{"compound": "NaCl-type dysprosium antimonide", "method": "phonons alone in r²SCAN, at 300 K", "r2SCAN electron mean free path at room temperature [nm]": 32.6}
{"compound": "NaY4BiTe4", "space_group": "R-3m", "method": "phonons alone in r²SCAN, at 300 K", "r2SCAN electron mean free path at room temperature [nm]": 5.0}
{"compound": "Cu₃Ga₃Al", "space_group": "P3̄m1, trigonal", "method": "phonons alone in r²SCAN, at 300 K", "r2SCAN electron mean free path at room temperature [nm]": 12.6}
{"compound": "Nb₁₀C₇", "space_group": "C2/m, monoclinic", "method": "phonons alone in r²SCAN, at 300 K", "r2SCAN electron mean free path at room temperature [nm]": 4.3}